DFT results

Sc₄BCl₆ (Pbam, #55); DFT (r2SCAN); average Bader volume of Sc: 10.6 Å^3; average Bader volume of B: 21.6 Å^3; average Bader volume of Cl: 29.0 Å^3
Mg₆AuAl₂ (P-62m, #189); DFT (r2SCAN); average Bader volume of Mg: 7.5 Å^3; average Bader volume of Au: 45.0 Å^3; average Bader volume of Al: 44.7 Å^3
Sr₃Hf₂ZrAs₆ (C2/m, #12); DFT (r2SCAN); average Bader volume of Sr: 19.0 Å^3; average Bader volume of Hf: 14.7 Å^3; average Bader volume of Zr: 14.8 Å^3; average Bader volume of As: 32.7 Å^3
NaCl-type thorium mononitride; DFT (r2SCAN); average Bader volume of Th: 20.4 Å^3; average Bader volume of N: 14.2 Å^3
Pd₆AuGe (P4/mmm, #123); DFT (r2SCAN); average Bader volume of Pd: 15.1 Å^3; average Bader volume of Au: 17.6 Å^3; average Bader volume of Ge: 13.2 Å^3
Ca2MnPt3Ge4 (P-4m2); DFT (r2SCAN); average Bader volume of Ca: 13.7 Å^3; average Bader volume of Mn: 13.9 Å^3; average Bader volume of Pt: 25.2 Å^3; average Bader volume of Ge: 17.8 Å^3
ZnAl₄ (R-3m, #166); DFT (r2SCAN); average Bader volume of Zn: 16.6 Å^3; average Bader volume of Al: 15.4 Å^3
TiMn₃P₂ (C2/m, #12); DFT (r2SCAN); average Bader volume of Ti: 10.8 Å^3; average Bader volume of Mn: 10.9 Å^3; average Bader volume of P: 17.1 Å^3
Y₄NiTe (Pnma, #62); DFT (r2SCAN); average Bader volume of Y: 21.3 Å^3; average Bader volume of Ni: 32.4 Å^3; average Bader volume of Te: 39.9 Å^3
La6NiBi2 (P-62m); r2SCAN+rVV10; average Bader volume of La: 29.2 Å^3; average Bader volume of Ni: 27.5 Å^3; average Bader volume of Bi: 41.6 Å^3
TlMgUCl6 (P-31c); r2SCAN+U; average Bader volume of Tl: 34.4 Å^3; average Bader volume of Mg: 5.6 Å^3; average Bader volume of U: 22.2 Å^3; average Bader volume of Cl: 35.0 Å^3
lithium disulfide (P4₂/mnm, #136); DFT (r2SCAN); average Bader volume of Li: 3.7 Å^3; average Bader volume of S: 34.3 Å^3
Rh₆Ga₅Ge (Cmmm, #65); DFT (r2SCAN); average Bader volume of Rh: 16.1 Å^3; average Bader volume of Ga: 11.0 Å^3; average Bader volume of Ge: 12.3 Å^3
Cs₃Au₃Bi₂ (R-3m, #166); r2SCAN+rVV10; average Bader volume of Cs: 38.3 Å^3; average Bader volume of Au: 31.5 Å^3; average Bader volume of Bi: 42.3 Å^3
C₄H₁₀ClF₂N (P2₁/c, #14); r2SCAN+rVV10; average Bader volume of C: 7.7 Å^3; average Bader volume of H: 5.0 Å^3; average Bader volume of N: 10.4 Å^3; average Bader volume of Cl: 35.2 Å^3; average Bader volume of F: 14.4 Å^3
K2Cu2Cl5 (Ima2); r2SCAN+U+rVV10; average Bader volume of K: 20.4 Å^3; average Bader volume of Cu: 13.4 Å^3; average Bader volume of Cl: 29.9 Å^3
C₁₈H₁₅BrO₃ (P2₁, #4); r2SCAN+rVV10; average Bader volume of C: 10.0 Å^3; average Bader volume of H: 6.4 Å^3; average Bader volume of O: 16.0 Å^3; average Bader volume of Br: 37.9 Å^3
CeAgSi₂ (Cmcm, #63); DFT (r2SCAN); average Bader volume of Ce: 21.1 Å^3; average Bader volume of Ag: 18.9 Å^3; average Bader volume of Si: 19.5 Å^3
Y₂Sc₃Ga₄ (P2₁/c, #14); DFT (r2SCAN); average Bader volume of Y: 17.6 Å^3; average Bader volume of Sc: 12.8 Å^3; average Bader volume of Ga: 30.9 Å^3
K3TeCl (P21/m); r2SCAN+rVV10; average Bader volume of K: 23.9 Å^3; average Bader volume of Te: 67.2 Å^3; average Bader volume of Cl: 40.7 Å^3
Y₂ZnGa₃ (Fmmm, #69); DFT (r2SCAN); average Bader volume of Y: 16.5 Å^3; average Bader volume of Zn: 19.8 Å^3; average Bader volume of Ga: 22.8 Å^3
Sr5Cu4 (P63/mcm); DFT (r2SCAN); average Bader volume of Sr: 23.7 Å^3; average Bader volume of Cu: 39.9 Å^3
SrCdTi₂O₆ (C2/c, #15); DFT (r2SCAN); average Bader volume of Sr: 17.4 Å^3; average Bader volume of Cd: 18.3 Å^3; average Bader volume of Ti: 7.9 Å^3; average Bader volume of O: 16.8 Å^3
K₃Sm₂DyS₆ (C2/m, #12); r2SCAN+rVV10; average Bader volume of K: 20.8 Å^3; average Bader volume of Sm: 17.8 Å^3; average Bader volume of Dy: 15.8 Å^3; average Bader volume of S: 33.5 Å^3
Ni₃Cu₂Ga₂ (C2/m, #12); DFT (r2SCAN); average Bader volume of Ni: 11.4 Å^3; average Bader volume of Cu: 11.8 Å^3; average Bader volume of Ga: 12.0 Å^3
Ca₂Co₁₂Si₇ (P-6, #174); DFT (r2SCAN); average Bader volume of Ca: 11.6 Å^3; average Bader volume of Co: 12.5 Å^3; average Bader volume of Si: 12.4 Å^3
La₃YCu₄ (P4/mmm, #123); DFT (r2SCAN); average Bader volume of La: 24.0 Å^3; average Bader volume of Y: 16.8 Å^3; average Bader volume of Cu: 24.4 Å^3
Au₇Sn₂Ge₂ (C2/m, #12); DFT (r2SCAN); average Bader volume of Au: 21.6 Å^3; average Bader volume of Sn: 20.8 Å^3; average Bader volume of Ge: 16.7 Å^3
Sr₃La₂Pt₄Zn₂ (P-3m1, #164); r2SCAN+rVV10; average Bader volume of Sr: 19.0 Å^3; average Bader volume of La: 32.0 Å^3; average Bader volume of Pt: 34.9 Å^3; average Bader volume of Zn: 18.0 Å^3
cobalt pyrovanadate (P2₁/c, #14); r2SCAN+U; average Bader volume of Co: 8.9 Å^3; average Bader volume of V: 7.5 Å^3; average Bader volume of O: 13.7 Å^3
LaTi₂Zn₉ (R-3m, #166); DFT (r2SCAN); average Bader volume of La: 21.4 Å^3; average Bader volume of Ti: 13.6 Å^3; average Bader volume of Zn: 16.2 Å^3
RbRuBrCl₆ (P1, #1); r2SCAN+rVV10; average Bader volume of Rb: 27.2 Å^3; average Bader volume of Ru: 12.5 Å^3; average Bader volume of Br: 31.6 Å^3; average Bader volume of Cl: 29.1 Å^3